[r²SCAN] tetragonal Sc2CoSi2 in P4/mbm, tetragonal, neutral vacant Si site, 30-atom simulation cell: mean outward shift of the defect site's first shell of neighbours = -0.012 Å, largest shift of a host atom = 0.195 Å
[r²SCAN] cubic PdCu4Sb in F-43m, cubic, neutral Sb antisite on the Pd site, 24-atom simulation cell: mean outward shift of the defect site's first shell of neighbours = 0.062 Å, largest shift of a host atom = 0.211 Å
[r²SCAN] TiCuSb in I4/mmm, neutral Ti vacancy, 30-atom cell: mean outward shift of the defect site's first shell of neighbours = -0.065 Å, largest shift of a host atom = 0.204 Å
[r²SCAN] orthorhombic Na2HgBr4 in Cmmm, orthorhombic, neutral vacant Br site (5-fold site), 28-atom simulation cell: mean outward shift of the defect site's first shell of neighbours = 0.134 Å, largest shift of a host atom = 0.216 Å
[r²SCAN] monoclinic In6AsSb5 in C2, monoclinic, neutral vacant Sb site (site 5 of 5), 36-atom simulation cell: mean outward shift of the defect site's first shell of neighbours = -0.421 Å, largest shift of a host atom = 0.600 Å
[HSE] monoclinic Li2In2SiS6 in Cc, monoclinic, neutral vacant S site (site 6 of 6), 44-atom simulation cell (remark: doubtful: the result may have an error that comes from the set-up or the analysis): mean outward shift of the defect site's first shell of neighbours = -0.262 Å
[r2SCAN+D3(BJ)] trigonal In3TeSeS in P3m1, trigonal, neutral vacant Se site (site 2 of 2), 36-atom simulation cell: mean outward shift of the defect site's first shell of neighbours = -0.397 Å, largest shift of a host atom = 0.398 Å
[r²SCAN] tetragonal Sr2Pt4NiSi3 in P-4m2, tetragonal, neutral Pt antisite on the Si site (4-fold site), 30-atom simulation cell: mean outward shift of the defect site's first shell of neighbours = 0.214 Å, largest shift of a host atom = 0.235 Å
[GGA-PBEsol] cubic Fr2KRuF6 in Fm-3m, cubic, neutral vacant Fr site, 30-atom simulation cell: mean outward shift of the defect site's first shell of neighbours = 0.077 Å, largest shift of a host atom = 0.163 Å
[r²SCAN] cubic Ni4AuS8 in F-43m, cubic, neutral vacant S site (3-fold site), 26-atom simulation cell: mean outward shift of the defect site's first shell of neighbours = 0.089 Å, largest shift of a host atom = 0.128 Å
[r²SCAN] tetragonal CuNi5Te8 in I-4m2, tetragonal, neutral vacant Ni site (4-fold site), 28-atom simulation cell: mean outward shift of the defect site's first shell of neighbours = 0.068 Å, largest shift of a host atom = 0.069 Å
[r²SCAN] monoclinic Pb3Zn2S5 in Cm, monoclinic, neutral S antisite on the Pb site (site 3 of 3), 30-atom simulation cell: mean outward shift of the defect site's first shell of neighbours = -0.140 Å, largest shift of a host atom = 0.386 Å
[r²SCAN] cubic MgYNiCu in F-43m, cubic, neutral vacant Cu site, 32-atom simulation cell: mean outward shift of the defect site's first shell of neighbours = -0.022 Å, largest shift of a host atom = 0.153 Å
[r²SCAN] trigonal Y9In3O2 in P-3m1, trigonal, neutral vacant Y site (14-fold site), 28-atom simulation cell: mean outward shift of the defect site's first shell of neighbours = 0.182 Å, largest shift of a host atom = 0.248 Å
[r²SCAN] monoclinic InGa2P3 in C2, monoclinic, neutral In antisite on the Ga site (site 2 of 2), 36-atom simulation cell: mean outward shift of the defect site's first shell of neighbours = 0.143 Å, largest shift of a host atom = 0.151 Å
[r²SCAN] SnGe4Si9 in R3m, neutral Si vacancy (site 5 of 9), 42-atom cell: mean outward shift of the defect site's first shell of neighbours = -0.567 Å, largest shift of a host atom = 2.000 Å
[HSE] orthorhombic Ge3Si2C3 in Fmm2, orthorhombic, neutral Ge antisite on the C site (site 2 of 2), 40-atom simulation cell: mean outward shift of the defect site's first shell of neighbours = 0.306 Å, largest shift of a host atom = 0.329 Å
[r²SCAN] orthorhombic Mg3PdCu in Cmcm, orthorhombic, neutral Cu antisite on the Mg site (site 2 of 3), 30-atom simulation cell (remark: doubtful: the result may have an error that comes from the set-up or the analysis): mean outward shift of the defect site's first shell of neighbours = -0.075 Å
[r²SCAN] tetragonal SrHfPd2 in P4/mmm, tetragonal, neutral Hf antisite on the Pd site, 32-atom simulation cell: mean outward shift of the defect site's first shell of neighbours = 0.049 Å, largest shift of a host atom = 0.156 Å
[r²SCAN] cubic AuZn in P2_13, cubic, neutral vacant Au site, 32-atom simulation cell: mean outward shift of the defect site's first shell of neighbours = -0.125 Å, largest shift of a host atom = 0.206 Å
[r²SCAN] triclinic Cr3AgO8 in P-1, triclinic, neutral vacant Cr site (6-fold site), 36-atom simulation cell: mean outward shift of the defect site's first shell of neighbours = 0.255 Å, largest shift of a host atom = 0.384 Å
[r²SCAN] Ba4Rh2AuZn in P-6m2, neutral Zn-on-Au antisite, 32-atom cell: mean outward shift of the defect site's first shell of neighbours = -0.168 Å, largest shift of a host atom = 0.168 Å
[r²SCAN] tetragonal CaRhGeSi2 in I4mm, tetragonal, neutral vacant Ge site, 25-atom simulation cell: mean outward shift of the defect site's first shell of neighbours = 0.123 Å, largest shift of a host atom = 0.184 Å
[r²SCAN] monoclinic Co3C2Se2O10 in C2/m, monoclinic, neutral Co antisite on the Se site, 34-atom simulation cell: mean outward shift of the defect site's first shell of neighbours = 0.183 Å, largest shift of a host atom = 0.254 Å
[r²SCAN] Hg2Zn4SeTe5 in P3m1, neutral Te vacancy (site 3 of 5), 36-atom cell (remark: doubtful: the cell, or its vacuum, may be too small for this result): mean outward shift of the defect site's first shell of neighbours = -0.159 Å, largest shift of a host atom = 2.377 Å
[r²SCAN] NaSr3TaO6 in R-3c, neutral Na vacancy, 44-atom cell: mean outward shift of the defect site's first shell of neighbours = 0.065 Å, largest shift of a host atom = 0.155 Å
[HSE] orthorhombic Ga3AlN4 in Pmm2, orthorhombic, neutral vacant Ga site (site 1 of 2), 32-atom simulation cell: mean outward shift of the defect site's first shell of neighbours = 0.179 Å, largest shift of a host atom = 0.198 Å
[r²SCAN] monoclinic ScTi5N6 in C2/m, monoclinic, neutral vacant N site (site 2 of 2), 36-atom simulation cell: mean outward shift of the defect site's first shell of neighbours = 0.093 Å, largest shift of a host atom = 0.122 Å
[HSE] Hg2Zn6S5Se3 in R3m, neutral S vacancy (site 2 of 5), 48-atom cell: mean outward shift of the defect site's first shell of neighbours = -0.070 Å, largest shift of a host atom = 1.348 Å
[r²SCAN] orthorhombic Nb5W in Cmmm, orthorhombic, neutral W antisite on the Nb site (next to 8 Nb), 24-atom simulation cell: mean outward shift of the defect site's first shell of neighbours = -0.029 Å, largest shift of a host atom = 0.038 Å
[r²SCAN] cubic RuSeTe in P2_13, cubic, neutral Ru antisite on the Te site, 24-atom simulation cell: mean outward shift of the defect site's first shell of neighbours = -0.134 Å, largest shift of a host atom = 0.141 Å
[r²SCAN] trigonal Mg3Y3PdGa2 in P31m, trigonal, neutral Pd antisite on the Ga site, 27-atom simulation cell: mean outward shift of the defect site's first shell of neighbours = -0.009 Å, largest shift of a host atom = 0.047 Å